We ran rev-vdW-DF2 on EtSH adsorbed on bare θ-TaN(0001), ending in Ta (coverage 1.12 per nm², intact) (remark: the surface is metastable, as it has a lower form; at best metastable, as a reacted form is lower in r2SCAN+rVV10) and found that its min. d(S–Ta), adsorbate S to surface Ta is 2.46 Å. When H2S adsorbed on bare Ta(110) (coverage 0.81 per nm², intact) is calculated with vdW-DF2 (remark: at best metastable, as a reacted form is lower in r2SCAN+rVV10), the min. d(S–Ta), adsorbate S to surface Ta is 2.64 Å. When clean TaC(100) with adsorbed H2S (not dissociated, surface concentration 0.78E14 cm-2) is calculated with RPBE, the min. d(S–Ta), adsorbate S to surface Ta is 2.80 Å.